Simulation summary

At the DD-PBE0 on HSE06 geometries level, a S-on-N substitution paired with a vacancy on the Al sublattice in wurtzite AlN (charge -1, spin 1/2, about C1 symmetry, nucleus: Al with 4 N at 1.87 to 1.89 Å, 1.87 Å from the atom with the most spin) (remark: the isotropic part lacks core polarization) shows an isotropic ²⁷Al HFCC of -29.7 MHz and an axial part b of the aluminum-27 hyperfine interaction (A∥ = A<sub>iso</sub> + 2b) of 1.06 MHz.